Relaxed structures from a DFT study of S substituting for Cu at the coincidence interface of Al-terminated θ-CuAl2(001) with Ta-terminated WC-type TaN(0001)

They can include metastable forms and reference structures, such as a clean host or a free molecule. Learned potentials proposed many of the starting structures, and made any amorphous part.

A periodic cell (Al62Cu30N45STa60), relaxed in r2SCAN with the first 48 atoms held:
198
Lattice="6.0007 6.0007 0 -12.0015 6.0007 0 -0.9272 -0.064 23.9931" pbc="T T T"
Cu -1.676 2.666 0.045
Cu 0.016 4.354 0.049
Al -8.408 5.082 0.227
Al -3.831 6.52 0.214
Al -1 6.489 0.239
Al 1.745 6.916 0.224
Al -7.107 9.763 0.186
Al -3.812 3.678 0.258
Al -6.543 7.135 0.324
Al -4.467 9.224 0.326
Al 0.644 2.031 0.43
Al 2.367 4.183 0.426
Al 4.484 6.301 0.42
Al -0.233 8.9 1.346
N -9.531 5.256 20.32
N -7.523 7.259 20.347
N -5.535 9.249 20.348
N -1.137 2.862 20.418
N -3.934 3.651 20.368
N -6.737 4.447 20.389
N 0.883 4.844 20.41
N -1.928 5.659 20.368
N -12.331 6.046 20.366
N -4.745 6.469 20.356
N 2.879 6.842 20.411
N 0.071 7.654 20.395
N -10.321 8.055 20.365
N -2.721 8.462 20.39
N -8.333 10.058 20.376
Ta -4.314 2.047 21.843
Ta -5.137 4.861 21.806
Ta -7.973 5.676 21.791
Ta -0.339 6.023 21.839
Ta -10.721 6.429 21.774
Ta -3.154 6.846 21.805
Ta -8.712 8.436 21.81
Ta -3.969 9.682 21.793
Ta -6.727 10.421 21.815
Ta -1.525 1.22 21.89
Ta 0.488 3.234 21.888
Ta -2.366 4.076 21.852
Ta 2.478 5.23 21.939
Ta -5.948 7.657 21.87
Ta -1.124 8.832 21.93
Cu -6.841 4.748 23.86
Cu -3.059 8.53 23.858
Cu -11.805 5.641 23.961
Cu -9.945 7.494 23.956
Cu -8.257 8.483 1.936
Cu -5.822 10.947 1.926
Cu -2.861 2.064 2.008
Cu 0.589 5.567 1.976
Cu -5.386 5.359 2.067
Cu -2.662 8.101 2.074
Al -1.386 4.051 2.39
Al -9.723 6.395 2.515
Al -0.635 1.291 3.031
Al 1.413 3.264 2.977
Al -7.774 4.431 3.228
Al 4.232 4.443 3.234
Al -4.563 9.264 3.248
Al -3.315 6.029 3.326
Al -6.528 7.302 3.263
Al -4.615 3.232 3.378
Al 2.382 6.249 3.421
Al -0.563 7.315 3.413
Cu -5.533 11.363 4.242
Cu 0.234 5.133 4.3
Cu -8.646 8.201 4.256
Cu -5.627 5.301 4.426
Cu -2.625 2.267 4.48
Cu -2.618 8.285 4.455
Al -6.616 9.33 5.349
Al -6.617 3.272 5.548
Al 2.384 4.314 5.464
Al 4.399 6.283 5.498
Al -10.653 7.361 5.456
Al -4.692 7.416 5.517
Al -3.572 4.29 5.575
Al -7.727 6.162 5.608
Al -0.63 3.143 5.704
Al -1.757 6.236 5.651
Al 1.277 7.262 5.702
Al -3.639 10.292 5.693
Cu -8.595 8.311 6.647
Cu 0.247 5.208 6.678
Cu -5.654 11.411 6.678
Cu -5.506 5.365 6.79
Cu -2.604 8.345 6.932
Cu -2.68 2.371 7.032
Cu -5.337 9.028 7.4
Al -5.178 2.856 7.877
Al 1.456 3.294 7.854
Al -7.666 10.351 7.866
Al -7.5 4.39 7.976
Al -9.578 6.298 7.971
Al -6.821 7.119 8.121
Al -0.373 1.342 8.186
Al -3.119 4.554 8.22
Al -1.413 6.703 8.318
Al -4.133 7.137 8.424
Cu -0.796 3.909 8.561
Al 1.098 6.154 8.598
S 3.355 6.507 8.566
Cu -3.561 9.646 8.959
Cu -5.516 11.041 9.004
Cu -5.358 5.009 9.146
Cu -8.669 8.403 9.094
Al -1.124 2.859 10.807
Al -4.001 3.655 10.826
Al -6.926 4.39 10.835
Al 0.837 4.811 10.849
Al -9.602 5.282 10.841
Al -1.911 5.585 10.809
Al 0.037 7.534 10.777
Al -2.696 8.3 10.831
Al -5.473 9.247 10.787
Al -8.3 10.047 10.848
Al -0.324 0.155 10.922
Al -4.769 6.492 10.935
Al 2.829 6.816 10.869
Al -7.512 7.206 10.861
Al -10.327 8.05 10.85
Ta -1.53 1.251 13.122
Ta -4.341 2.032 13.098
Ta 0.486 3.235 13.112
Ta -2.329 4.033 13.108
Ta -5.138 4.83 13.142
Ta 2.483 5.238 13.114
Ta -7.925 5.638 13.104
Ta -0.326 6.019 13.126
Ta -10.707 6.443 13.133
Ta -3.126 6.82 13.13
Ta -5.93 7.652 13.111
Ta -1.123 8.82 13.109
Ta -3.911 9.63 13.138
Ta -6.711 10.446 13.126
Ta -8.711 8.446 13.157
N -1.133 2.851 14.588
N -3.939 3.642 14.582
N -6.742 4.44 14.587
N 0.875 4.845 14.591
N -9.529 5.247 14.588
N -1.932 5.64 14.591
N -12.335 6.06 14.588
N -4.739 6.449 14.592
N 2.866 6.851 14.586
N -7.528 7.248 14.59
N 0.07 7.642 14.587
N -10.331 8.059 14.597
N -2.724 8.438 14.588
N -5.529 9.256 14.588
N -8.331 10.058 14.595
Ta -1.53 1.249 16.034
Ta -4.329 2.042 16.03
Ta 0.471 3.248 16.035
Ta -2.33 4.042 16.03
Ta -5.13 4.841 16.027
Ta 2.472 5.248 16.036
Ta -7.927 5.644 16.022
Ta -0.326 6.042 16.034
Ta -10.73 6.45 16.026
Ta -3.127 6.841 16.029
Ta -5.926 7.646 16.024
Ta -8.727 8.45 16.03
Ta -1.126 8.84 16.029
Ta -3.926 9.644 16.022
Ta -6.728 10.452 16.026
N -1.132 2.851 17.494
N -3.931 3.645 17.485
N -6.731 4.443 17.48
N 0.871 4.85 17.496
N -9.53 5.249 17.468
N -1.929 5.647 17.486
N -12.337 6.055 17.479
N -4.732 6.449 17.477
N 2.87 6.85 17.495
N -7.529 7.25 17.473
N 0.071 7.648 17.49
N -10.335 8.057 17.481
N -2.725 8.448 17.48
N -5.531 9.251 17.473
N -8.334 10.057 17.483
Ta -4.329 2.045 18.947
Ta -2.328 4.048 18.942
Ta -5.129 4.846 18.93
Ta -7.926 5.646 18.916
Ta -0.325 6.049 18.947
Ta -10.731 6.452 18.915
Ta -3.126 6.849 18.93
Ta -5.928 7.65 18.924
Ta -8.728 8.452 18.926
Ta -3.925 9.647 18.917
Ta -6.73 10.451 18.926
Ta -1.53 1.251 18.956
Ta 0.471 3.25 18.956
Ta 2.472 5.25 18.959
Ta -1.126 8.847 18.952

A periodic cell (Al62Cu30N45STa60), relaxed in r2SCAN with the first 48 atoms held:
198
Lattice="6.0007 6.0007 0 -12.0015 6.0007 0 -0.9272 -0.064 23.9931" pbc="T T T"
Cu -1.676 2.666 0.045
Cu 0.016 4.354 0.049
Al -8.408 5.082 0.227
Al -3.831 6.52 0.214
Al -1 6.489 0.239
Al 1.745 6.916 0.224
Al -7.107 9.763 0.186
Al -3.812 3.678 0.258
Al -6.543 7.135 0.324
Al -4.467 9.224 0.326
Al 0.644 2.031 0.43
Al 2.367 4.183 0.426
Al 4.484 6.301 0.42
Al -0.233 8.9 1.346
N -9.531 5.256 20.32
N -7.523 7.259 20.347
N -5.535 9.249 20.348
N -1.137 2.862 20.418
N -3.934 3.651 20.368
N -6.737 4.447 20.389
N 0.883 4.844 20.41
N -1.928 5.659 20.368
N -12.331 6.046 20.366
N -4.745 6.469 20.356
N 2.879 6.842 20.411
N 0.071 7.654 20.395
N -10.321 8.055 20.365
N -2.721 8.462 20.39
N -8.333 10.058 20.376
Ta -4.314 2.047 21.843
Ta -5.137 4.861 21.806
Ta -7.973 5.676 21.791
Ta -0.339 6.023 21.839
Ta -10.721 6.429 21.774
Ta -3.154 6.846 21.805
Ta -8.712 8.436 21.81
Ta -3.969 9.682 21.793
Ta -6.727 10.421 21.815
Ta -1.525 1.22 21.89
Ta 0.488 3.234 21.888
Ta -2.366 4.076 21.852
Ta 2.478 5.23 21.939
Ta -5.948 7.657 21.87
Ta -1.124 8.832 21.93
Cu -6.841 4.748 23.86
Cu -3.059 8.53 23.858
Cu -11.805 5.641 23.961
Cu -9.945 7.494 23.956
Cu -2.859 2.034 1.948
Cu -5.803 10.905 1.928
Cu -5.357 5.36 2.048
Cu 0.593 5.535 1.998
Cu -8.242 8.47 1.954
Cu -2.601 8.119 2.093
Al -1.359 4.017 2.459
Al -9.696 6.363 2.517
Al -0.567 1.229 2.994
Al 1.46 3.257 3.02
Al -4.586 3.235 3.33
Al -7.718 4.444 3.253
Al -3.283 6.076 3.297
Al -6.451 7.301 3.262
Al -4.506 9.256 3.273
Al -7.699 10.389 3.304
Al 2.468 6.211 3.366
Al -0.523 7.306 3.413
Cu -2.483 2.328 4.288
Cu -8.58 8.155 4.292
Cu -5.505 11.326 4.258
Cu 0.384 5.234 4.386
Cu -5.552 5.286 4.415
Cu -2.53 8.294 4.489
Al -3.446 4.364 5.441
Al -10.619 7.29 5.435
Al -6.521 9.238 5.373
Al -0.459 3.252 5.535
Al 2.43 4.268 5.513
Al 4.412 6.272 5.535
Al -4.577 7.356 5.52
Al -6.493 3.253 5.581
Al -7.631 6.141 5.641
Al 1.411 7.327 5.589
Al -1.596 6.253 5.729
Al -3.565 10.291 5.733
Cu -2.532 2.407 6.67
Cu -8.634 8.211 6.699
Cu -5.594 11.383 6.73
Cu -5.389 5.319 6.787
Cu 0.475 5.342 6.843
Cu -2.483 8.308 6.967
Cu -5.162 8.979 7.343
Al -7.63 10.274 7.634
Al -0.323 1.569 7.873
Al 2.595 6.273 7.893
Al -4.954 2.721 7.973
Al -7.34 4.33 7.983
Al -2.97 4.679 8.027
Al -9.641 6.134 8.03
Al -6.693 7.125 8.118
Al 1.692 3.652 8.183
Al -0.997 6.756 8.388
Al -3.99 7.197 8.528
Cu -0.681 4.102 8.685
Cu -3.461 9.723 8.922
Cu -2.554 2.309 8.982
Cu -5.208 4.986 9.123
Cu -8.681 8.149 9.085
S -6.718 10.485 9.809
Al -3.894 3.591 10.8
Al -6.834 4.416 10.835
Al 0.751 4.845 10.787
Al -9.519 5.294 10.83
Al -1.897 5.631 10.8
Al 2.809 6.889 10.841
Al 0.047 7.643 10.828
Al -10.366 7.998 10.797
Al -2.608 8.327 10.826
Al -5.228 9 10.755
Al -0.328 0.396 10.9
Al -1.165 2.928 10.853
Al 3.322 4.003 10.854
Al -7.445 7.182 10.875
Al -4.699 6.396 10.958
Ta -1.55 1.243 13.141
Ta -4.346 2.051 13.121
Ta 0.481 3.226 13.101
Ta -2.328 4.05 13.115
Ta 2.462 5.251 13.113
Ta -7.916 5.63 13.108
Ta -0.324 6.036 13.134
Ta -10.714 6.421 13.117
Ta -3.115 6.84 13.139
Ta -5.923 7.648 13.114
Ta -8.719 8.43 13.133
Ta -1.123 8.836 13.125
Ta -3.918 9.641 13.128
Ta -6.727 10.443 13.122
Ta -5.124 4.83 13.158
N -1.134 2.855 14.591
N -3.936 3.647 14.6
N -6.737 4.447 14.599
N 0.866 4.842 14.588
N -9.531 5.251 14.585
N -1.93 5.652 14.6
N -12.341 6.043 14.582
N -4.731 6.45 14.597
N 2.855 6.851 14.598
N -7.528 7.248 14.586
N 0.062 7.649 14.6
N -10.339 8.05 14.586
N -2.729 8.45 14.598
N -5.54 9.262 14.582
N -8.334 10.056 14.579
Ta -1.533 1.248 16.037
Ta -4.331 2.045 16.04
Ta 0.469 3.247 16.032
Ta -2.328 4.045 16.036
Ta -5.128 4.845 16.035
Ta 2.468 5.246 16.035
Ta -7.929 5.647 16.024
Ta -0.328 6.045 16.039
Ta -10.733 6.449 16.022
Ta -3.127 6.847 16.035
Ta -5.929 7.649 16.024
Ta -8.731 8.449 16.023
Ta -1.128 8.845 16.039
Ta -3.929 9.647 16.022
Ta -6.733 10.45 16.023
N -1.132 2.85 17.494
N -3.931 3.647 17.49
N -6.732 4.447 17.484
N 0.87 4.848 17.496
N -9.533 5.251 17.466
N -1.929 5.649 17.49
N -12.339 6.054 17.477
N -4.733 6.452 17.481
N 2.868 6.849 17.496
N -7.532 7.253 17.471
N 0.069 7.649 17.496
N -10.336 8.056 17.476
N -2.727 8.451 17.484
N -5.533 9.252 17.471
N -8.337 10.055 17.48
Ta -2.328 4.048 18.945
Ta -5.129 4.848 18.933
Ta -7.927 5.648 18.916
Ta -0.325 6.049 18.949
Ta -10.732 6.452 18.913
Ta -3.126 6.851 18.933
Ta -5.929 7.651 18.925
Ta -8.73 8.452 18.924
Ta -3.926 9.649 18.917
Ta -6.731 10.451 18.926
Ta -1.53 1.251 18.956
Ta -4.329 2.045 18.95
Ta 0.47 3.25 18.955
Ta 2.472 5.249 18.959
Ta -1.127 8.848 18.955

A periodic cell (Al62Cu30N45STa60), relaxed in r2SCAN with the first 48 atoms held:
198
Lattice="6.0007 6.0007 0 -12.0015 6.0007 0 -0.9272 -0.064 23.9931" pbc="T T T"
Cu -1.676 2.666 0.045
Cu 0.016 4.354 0.049
Al -8.408 5.082 0.227
Al -3.831 6.52 0.214
Al -1 6.489 0.239
Al 1.745 6.916 0.224
Al -7.107 9.763 0.186
Al -3.812 3.678 0.258
Al -6.543 7.135 0.324
Al -4.467 9.224 0.326
Al 0.644 2.031 0.43
Al 2.367 4.183 0.426
Al 4.484 6.301 0.42
Al -0.233 8.9 1.346
N -9.531 5.256 20.32
N -7.523 7.259 20.347
N -5.535 9.249 20.348
N -1.137 2.862 20.418
N -3.934 3.651 20.368
N -6.737 4.447 20.389
N 0.883 4.844 20.41
N -1.928 5.659 20.368
N -12.331 6.046 20.366
N -4.745 6.469 20.356
N 2.879 6.842 20.411
N 0.071 7.654 20.395
N -10.321 8.055 20.365
N -2.721 8.462 20.39
N -8.333 10.058 20.376
Ta -4.314 2.047 21.843
Ta -5.137 4.861 21.806
Ta -7.973 5.676 21.791
Ta -0.339 6.023 21.839
Ta -10.721 6.429 21.774
Ta -3.154 6.846 21.805
Ta -8.712 8.436 21.81
Ta -3.969 9.682 21.793
Ta -6.727 10.421 21.815
Ta -1.525 1.22 21.89
Ta 0.488 3.234 21.888
Ta -2.366 4.076 21.852
Ta 2.478 5.23 21.939
Ta -5.948 7.657 21.87
Ta -1.124 8.832 21.93
Cu -6.841 4.748 23.86
Cu -3.059 8.53 23.858
Cu -11.805 5.641 23.961
Cu -9.945 7.494 23.956
Cu -8.24 8.468 1.941
Cu -5.802 10.916 1.923
Cu -2.862 2.05 1.956
Cu 0.614 5.56 1.96
Cu -5.348 5.361 2.054
Cu -2.612 8.083 2.086
Al -1.37 4.051 2.445
Al -9.688 6.366 2.512
Al -0.574 1.235 2.978
Al 1.45 3.245 3.009
Al -7.715 4.433 3.239
Al -4.525 9.223 3.249
Al -4.594 3.249 3.336
Al -3.274 6.038 3.33
Al -6.457 7.298 3.263
Al -7.706 10.39 3.274
Al 2.476 6.203 3.353
Al -0.536 7.314 3.412
Cu -5.511 11.296 4.238
Cu -2.52 2.301 4.312
Cu 0.37 5.216 4.288
Cu -8.58 8.167 4.262
Cu -5.567 5.297 4.425
Cu -2.555 8.287 4.483
Al -0.424 3.156 5.366
Al -10.551 7.23 5.386
Al -6.572 9.257 5.391
Al -3.486 4.31 5.501
Al 2.449 4.27 5.521
Al 4.424 6.287 5.505
Al -6.516 3.26 5.577
Al -7.633 6.127 5.619
Al 1.406 7.336 5.565
Al -4.617 7.377 5.559
Al -1.712 6.271 5.717
Al -3.591 10.28 5.669
Cu 0.325 5.306 6.611
Cu -2.454 2.403 6.7
Cu -8.589 8.227 6.659
Cu -5.615 11.35 6.66
Cu -5.385 5.285 6.808
Cu -2.556 8.359 6.943
Cu -5.289 8.989 7.424
Al 1.268 2.838 7.781
Al 2.606 6.231 7.835
Al -4.975 2.761 7.917
Al -9.507 6.153 7.932
Al -7.62 10.206 7.897
Al -7.361 4.316 8.004
Al -2.838 4.609 8.134
Al -0.682 1.085 8.203
Al -6.752 7.079 8.151
Al -1.114 6.875 8.387
Al -4.03 7.11 8.43
S 0.798 4.946 8.734
Cu -3.488 9.655 8.935
Cu -2.742 2.28 9.003
Cu -5.517 10.988 9.001
Cu -8.693 8.267 9.091
Cu -5.227 4.986 9.152
Al 1.619 2.031 10.821
Al -1.174 2.79 10.842
Al -3.887 3.588 10.798
Al -6.882 4.413 10.83
Al -9.592 5.285 10.831
Al -1.945 5.691 10.843
Al -0.007 7.659 10.844
Al -5.478 9.245 10.8
Al -8.315 10.034 10.803
Al -0.363 0.087 10.929
Al -4.749 6.51 10.929
Al 2.882 6.842 10.877
Al -7.494 7.19 10.86
Al -2.725 8.384 10.886
Al 0.814 4.854 10.992
Ta -4.338 2.037 13.116
Ta 0.476 3.225 13.123
Ta -2.322 4.042 13.12
Ta -5.126 4.832 13.133
Ta 2.48 5.231 13.118
Ta -7.925 5.639 13.104
Ta -0.331 6.041 13.147
Ta -10.719 6.435 13.128
Ta -3.119 6.829 13.143
Ta -5.929 7.647 13.114
Ta -8.725 8.441 13.148
Ta -1.124 8.836 13.131
Ta -3.919 9.635 13.146
Ta -6.721 10.431 13.128
Ta -1.528 1.234 13.154
N -1.135 2.85 14.6
N -3.933 3.645 14.589
N -6.734 4.449 14.59
N 0.872 4.842 14.594
N -9.531 5.25 14.59
N -1.929 5.649 14.605
N -12.331 6.045 14.597
N -4.738 6.447 14.593
N 2.861 6.846 14.598
N -7.532 7.249 14.587
N 0.063 7.647 14.603
N -10.339 8.056 14.596
N -2.729 8.446 14.6
N -5.534 9.252 14.594
N -8.338 10.054 14.595
Ta -1.531 1.246 16.043
Ta -4.329 2.043 16.037
Ta 0.469 3.247 16.041
Ta -2.329 4.043 16.037
Ta -5.128 4.843 16.03
Ta 2.47 5.247 16.041
Ta -7.928 5.646 16.023
Ta -0.327 6.044 16.045
Ta -10.731 6.448 16.028
Ta -3.127 6.844 16.037
Ta -5.928 7.645 16.026
Ta -8.73 8.448 16.029
Ta -1.126 8.844 16.038
Ta -3.928 9.645 16.027
Ta -6.731 10.448 16.03
N -1.132 2.85 17.499
N -3.931 3.646 17.489
N -6.731 4.446 17.482
N 0.87 4.849 17.5
N -9.531 5.25 17.469
N -1.929 5.648 17.492
N -12.338 6.053 17.482
N -4.733 6.45 17.48
N 2.868 6.849 17.5
N -7.531 7.251 17.473
N 0.07 7.649 17.496
N -10.336 8.056 17.482
N -2.726 8.449 17.486
N -5.533 9.25 17.475
N -8.336 10.055 17.485
Ta -2.328 4.047 18.946
Ta -5.129 4.847 18.932
Ta -7.926 5.647 18.917
Ta -10.731 6.452 18.916
Ta -3.126 6.85 18.933
Ta -5.928 7.65 18.925
Ta -8.729 8.452 18.927
Ta -3.925 9.648 18.919
Ta -6.731 10.45 18.928
Ta -1.53 1.25 18.959
Ta -4.329 2.045 18.95
Ta 0.47 3.249 18.958
Ta 2.472 5.249 18.961
Ta -0.325 6.049 18.951
Ta -1.126 8.848 18.955

A periodic cell (Al62Cu30N45STa60), relaxed in r2SCAN with the first 48 atoms held:
198
Lattice="6.0007 6.0007 0 -12.0015 6.0007 0 -0.9272 -0.064 23.9931" pbc="T T T"
Cu -1.676 2.666 0.045
Cu 0.016 4.354 0.049
Al -8.408 5.082 0.227
Al -3.831 6.52 0.214
Al -1 6.489 0.239
Al 1.745 6.916 0.224
Al -7.107 9.763 0.186
Al -3.812 3.678 0.258
Al -6.543 7.135 0.324
Al -4.467 9.224 0.326
Al 0.644 2.031 0.43
Al 2.367 4.183 0.426
Al 4.484 6.301 0.42
Al -0.233 8.9 1.346
N -9.531 5.256 20.32
N -7.523 7.259 20.347
N -5.535 9.249 20.348
N -1.137 2.862 20.418
N -3.934 3.651 20.368
N -6.737 4.447 20.389
N 0.883 4.844 20.41
N -1.928 5.659 20.368
N -12.331 6.046 20.366
N -4.745 6.469 20.356
N 2.879 6.842 20.411
N 0.071 7.654 20.395
N -10.321 8.055 20.365
N -2.721 8.462 20.39
N -8.333 10.058 20.376
Ta -4.314 2.047 21.843
Ta -5.137 4.861 21.806
Ta -7.973 5.676 21.791
Ta -0.339 6.023 21.839
Ta -10.721 6.429 21.774
Ta -3.154 6.846 21.805
Ta -8.712 8.436 21.81
Ta -3.969 9.682 21.793
Ta -6.727 10.421 21.815
Ta -1.525 1.22 21.89
Ta 0.488 3.234 21.888
Ta -2.366 4.076 21.852
Ta 2.478 5.23 21.939
Ta -5.948 7.657 21.87
Ta -1.124 8.832 21.93
Cu -6.841 4.748 23.86
Cu -3.059 8.53 23.858
Cu -11.805 5.641 23.961
Cu -9.945 7.494 23.956
Cu -8.211 8.468 1.941
Cu -5.759 10.891 1.933
Cu -2.839 2.04 1.956
Cu -5.326 5.357 2.049
Cu 0.631 5.528 1.991
Cu -2.574 8.101 2.097
Al -1.327 4.018 2.453
Al -9.653 6.381 2.499
Al -0.534 1.226 2.971
Al 1.497 3.253 3.038
Al -6.411 7.309 3.248
Al -4.565 3.234 3.321
Al -7.691 4.441 3.261
Al -3.261 6.081 3.312
Al -4.447 9.246 3.288
Al -7.681 10.412 3.263
Al 2.505 6.215 3.37
Al -0.499 7.3 3.402
Cu -5.424 11.34 4.248
Cu -2.457 2.318 4.301
Cu -8.524 8.179 4.273
Cu 0.437 5.238 4.369
Cu -5.527 5.303 4.42
Cu -2.49 8.272 4.509
Al -6.466 9.256 5.306
Al -3.426 4.367 5.415
Al -10.504 7.308 5.423
Al -0.389 3.22 5.469
Al 2.531 4.302 5.543
Al 4.535 6.307 5.496
Al -6.486 3.284 5.591
Al -7.588 6.165 5.633
Al -4.54 7.384 5.565
Al 1.385 7.352 5.553
Al -1.551 6.227 5.719
Al -3.477 10.253 5.76
Cu -2.433 2.448 6.668
Cu -8.517 8.239 6.717
Cu -5.439 11.406 6.689
Cu 0.513 5.231 6.825
Cu -5.361 5.333 6.802
Cu -2.415 8.29 7.013
Cu -5.309 8.973 7.404
Al -7.539 10.291 7.594
Al 2.608 6.316 7.706
Al 1.391 2.976 7.756
Al -5.087 2.676 7.991
Al -7.413 4.426 7.979
Al -3.042 4.688 7.995
Al -0.668 1.127 8.191
Al -9.552 6.433 8.249
Al -6.803 7.148 8.215
Al -0.973 6.578 8.402
Cu -0.764 3.871 8.514
Al -4.015 7.168 8.494
Cu -3.539 9.732 8.881
Cu -2.751 2.411 8.95
Cu -5.696 10.928 9.027
Cu -5.268 4.979 9.136
S 2.431 5.055 9.746
Al -1.2 2.815 10.804
Al -3.966 3.623 10.805
Al -6.888 4.389 10.826
Al 0.464 4.766 10.839
Al -9.63 5.268 10.843
Al -2.046 5.657 10.816
Al -7.584 7.152 10.77
Al -0.039 7.63 10.838
Al -10.306 7.998 10.783
Al -5.405 9.16 10.761
Al -7.999 9.802 10.847
Al -4.793 6.483 10.937
Al 2.843 7.064 10.886
Al -2.739 8.375 10.85
Al -0.356 0.131 10.952
Ta -1.55 1.231 13.139
Ta -4.375 2.034 13.115
Ta 0.467 3.215 13.106
Ta -2.344 4.03 13.102
Ta -5.144 4.831 13.143
Ta 2.453 5.227 13.139
Ta -7.931 5.64 13.092
Ta -0.344 6.027 13.136
Ta -10.719 6.433 13.138
Ta -3.138 6.827 13.143
Ta -5.952 7.655 13.104
Ta -8.744 8.441 13.111
Ta -1.149 8.829 13.127
Ta -3.932 9.634 13.143
Ta -6.723 10.45 13.143
N -1.149 2.849 14.593
N -3.949 3.642 14.589
N -6.751 4.444 14.588
N 0.861 4.837 14.589
N -9.539 5.249 14.59
N -1.946 5.642 14.596
N -12.344 6.055 14.601
N -4.753 6.45 14.59
N 2.846 6.838 14.594
N -7.544 7.252 14.579
N 0.044 7.642 14.601
N -10.342 8.055 14.592
N -2.742 8.444 14.599
N -5.542 9.25 14.594
N -8.352 10.055 14.587
Ta -1.542 1.246 16.04
Ta -4.341 2.041 16.036
Ta 0.46 3.245 16.034
Ta -2.34 4.04 16.032
Ta -5.139 4.841 16.028
Ta 2.46 5.244 16.038
Ta -7.937 5.646 16.019
Ta -0.34 6.04 16.04
Ta -10.739 6.449 16.028
Ta -3.139 6.841 16.034
Ta -5.938 7.646 16.022
Ta -8.738 8.449 16.025
Ta -1.138 8.842 16.037
Ta -3.936 9.645 16.026
Ta -6.74 10.449 16.03
N -1.139 2.849 17.495
N -3.939 3.644 17.487
N -6.738 4.445 17.481
N 0.862 4.847 17.497
N -9.537 5.25 17.468
N -1.937 5.646 17.488
N -12.344 6.054 17.481
N -4.74 6.449 17.479
N 2.862 6.848 17.498
N -7.537 7.251 17.47
N 0.062 7.647 17.494
N -10.341 8.057 17.479
N -2.734 8.448 17.484
N -5.539 9.25 17.474
N -8.342 10.054 17.483
Ta -4.333 2.044 18.949
Ta -2.332 4.047 18.944
Ta -5.133 4.846 18.931
Ta -7.929 5.647 18.916
Ta -0.329 6.048 18.949
Ta -10.734 6.452 18.915
Ta -3.13 6.849 18.932
Ta -5.932 7.65 18.924
Ta -8.732 8.452 18.925
Ta -3.929 9.648 18.918
Ta -6.734 10.45 18.927
Ta -1.533 1.25 18.957
Ta 0.467 3.249 18.956
Ta 2.468 5.249 18.96
Ta -1.13 8.848 18.954
